Rh4Sn3As (Pm, #6) was studied in r2SCAN meta-GGA, where its imaginary part of the dielectric constant due to interband transitions at 0.5 eV equals 21, its imaginary part of the dielectric constant due to interband transitions at 0.75 eV equals 15, its imaginary part of the dielectric constant due to interband transitions at 1 eV equals 20, its imaginary part of the dielectric constant due to interband transitions at 1.25 eV equals 26, its imaginary part of the dielectric constant due to interband transitions at 1.5 eV equals 21 and its imaginary part of the dielectric constant due to interband transitions at 2 eV equals 20. Pt12Ga3Sb (P4/mmm, #123) was studied in r2SCAN meta-GGA, where its imaginary part of the dielectric constant due to interband transitions at 0.5 eV equals 24, its imaginary part of the dielectric constant due to interband transitions at 0.75 eV equals 17, its imaginary part of the dielectric constant due to interband transitions at 1 eV equals 21, its imaginary part of the dielectric constant due to interband transitions at 1.25 eV equals 29, its imaginary part of the dielectric constant due to interband transitions at 1.5 eV equals 35 and its imaginary part of the dielectric constant due to interband transitions at 2 eV equals 40. Within r2SCAN meta-GGA, Sr2NiIn2Sn4 (I4/mmm, #139) is found to have an imaginary part of the dielectric constant due to interband transitions at 3 eV of 11 and an imaginary part of the dielectric constant due to interband transitions at 5 eV of 5.0. Within r2SCAN meta-GGA, Sc4IrAu3 (P4/mmm, #123) is found to have an imaginary part of the dielectric constant due to interband transitions at 3 eV of 6.4 and an imaginary part of the dielectric constant due to interband transitions at 5 eV of 9.4. HfCuSi (Pnma, #62) was studied in r2SCAN meta-GGA, where its imaginary part of the dielectric constant due to interband transitions at 3 eV equals 14 and its imaginary part of the dielectric constant due to interband transitions at 5 eV equals 11. Within r2SCAN meta-GGA, TaGa3 (Imm2, #44) is found to have an imaginary part of the dielectric constant due to interband transitions at 0.5 eV of 19, an imaginary part of the dielectric constant due to interband transitions at 0.75 eV of 24, an imaginary part of the dielectric constant due to interband transitions at 1 eV of 13, an imaginary part of the dielectric constant due to interband transitions at 1.25 eV of 16, an imaginary part of the dielectric constant due to interband transitions at 1.5 eV of 23 and an imaginary part of the dielectric constant due to interband transitions at 2 eV of 23. Within r2SCAN meta-GGA, La2VZnN (P4/mmm, #123) is found to have an imaginary part of the dielectric constant due to interband transitions at 3 eV of 8.5 and an imaginary part of the dielectric constant due to interband transitions at 5 eV of 7.1. Within r2SCAN meta-GGA, NbAu8 (I4/mmm, #139) is found to have an imaginary part of the dielectric constant due to interband transitions at 3 eV of 10 and an imaginary part of the dielectric constant due to interband transitions at 5 eV of 6.2. SrAuSn4 (Cmcm) was studied in r2SCAN meta-GGA, where its imaginary part of the dielectric constant due to interband transitions at 3 eV equals 13 and its imaginary part of the dielectric constant due to interband transitions at 5 eV equals 4.1. LaYNi2Ge2 (P-3m1, #164) was studied in r2SCAN meta-GGA, where its imaginary part of the dielectric constant due to interband transitions at 3 eV equals 7.4 and its imaginary part of the dielectric constant due to interband transitions at 5 eV equals 8.2. LaScCu2Ga2 (P-3m1) was studied in r2SCAN meta-GGA, where its imaginary part of the dielectric constant due to interband transitions at 0.5 eV equals 33, its imaginary part of the dielectric constant due to interband transitions at 0.75 eV equals 41, its imaginary part of the dielectric constant due to interband transitions at 1 eV equals 34, its imaginary part of the dielectric constant due to interband transitions at 1.25 eV equals 20, its imaginary part of the dielectric constant due to interband transitions at 1.5 eV equals 19 and its imaginary part of the dielectric constant due to interband transitions at 2 eV equals 16. Within r2SCAN meta-GGA, Y2NiAu3 (Pmm2) is found to have an imaginary part of the dielectric constant due to interband transitions at 3 eV of 8.2 and an imaginary part of the dielectric constant due to interband transitions at 5 eV of 6.2. Ti3FeNi2 (P4/mmm, #123) was studied in r2SCAN meta-GGA, where its imaginary part of the dielectric constant due to interband transitions at 3 eV equals 21 and its imaginary part of the dielectric constant due to interband transitions at 5 eV equals 12. Y4In3Al (P4/mmm) was studied in r2SCAN meta-GGA, where its imaginary part of the dielectric constant due to interband transitions at 3 eV equals 12 and its imaginary part of the dielectric constant due to interband transitions at 5 eV equals 5.2. LaYRh4Sn2 (P-6m2, #187) was studied in r2SCAN meta-GGA, where its imaginary part of the dielectric constant due to interband transitions at 3 eV equals 10 and its imaginary part of the dielectric constant due to interband transitions at 5 eV equals 7.9. Ca2Pd6Ge (P-3m1, #164) was studied in r2SCAN meta-GGA, where its imaginary part of the dielectric constant due to interband transitions at 0.5 eV equals 30, its imaginary part of the dielectric constant due to interband transitions at 0.75 eV equals 41, its imaginary part of the dielectric constant due to interband transitions at 1 eV equals 33, its imaginary part of the dielectric constant due to interband transitions at 1.25 eV equals 17, its imaginary part of the dielectric constant due to interband transitions at 1.5 eV equals 15 and its imaginary part of the dielectric constant due to interband transitions at 2 eV equals 18. MgCu2Ga (Fm-3m, #225) was studied in r2SCAN meta-GGA, where its imaginary part of the dielectric constant due to interband transitions at 3 eV equals 19 and its imaginary part of the dielectric constant due to interband transitions at 5 eV equals 5.0. Within r2SCAN meta-GGA, FePdAu (I4mm, #107) is found to have an imaginary part of the dielectric constant due to interband transitions at 0.5 eV of 72, an imaginary part of the dielectric constant due to interband transitions at 0.75 eV of 48, an imaginary part of the dielectric constant due to interband transitions at 1 eV of 30, an imaginary part of the dielectric constant due to interband transitions at 1.25 eV of 24, an imaginary part of the dielectric constant due to interband transitions at 1.5 eV of 20 and an imaginary part of the dielectric constant due to interband transitions at 2 eV of 16. Bi (Im-3m) was studied in r2SCAN+rVV10, where its imaginary part of the dielectric constant due to interband transitions at 3 eV equals 14 and its imaginary part of the dielectric constant due to interband transitions at 5 eV equals 1.8. AgCuSe (C2/m, #12) was studied in r2SCAN meta-GGA, where its imaginary part of the dielectric constant due to interband transitions at 3 eV equals 10 and its imaginary part of the dielectric constant due to interband transitions at 5 eV equals 7.1. SrYbCd2Bi4 (I4mm) was studied in r2SCAN+rVV10, where its imaginary part of the dielectric constant due to interband transitions at 3 eV equals 20 and its imaginary part of the dielectric constant due to interband transitions at 5 eV equals 5.9. Au4Al (Cmmm, #65) was studied in r2SCAN meta-GGA, where its imaginary part of the dielectric constant due to interband transitions at 3 eV equals 4.9 and its imaginary part of the dielectric constant due to interband transitions at 5 eV equals 5.0. Co5Pd (Cmmm, #65) was studied in r2SCAN meta-GGA, where its imaginary part of the dielectric constant due to interband transitions at 0.5 eV equals 69, its imaginary part of the dielectric constant due to interband transitions at 0.75 eV equals 43, its imaginary part of the dielectric constant due to interband transitions at 1 eV equals 37, its imaginary part of the dielectric constant due to interband transitions at 1.25 eV equals 29, its imaginary part of the dielectric constant due to interband transitions at 1.5 eV equals 23 and its imaginary part of the dielectric constant due to interband transitions at 2 eV equals 22. Within r2SCAN meta-GGA, Sc4Ag2GaAl (R-3m) is found to have an imaginary part of the dielectric constant due to interband transitions at 0.5 eV of 68, an imaginary part of the dielectric constant due to interband transitions at 0.75 eV of 23, an imaginary part of the dielectric constant due to interband transitions at 1 eV of 17, an imaginary part of the dielectric constant due to interband transitions at 1.25 eV of 18, an imaginary part of the dielectric constant due to interband transitions at 1.5 eV of 19 and an imaginary part of the dielectric constant due to interband transitions at 2 eV of 16.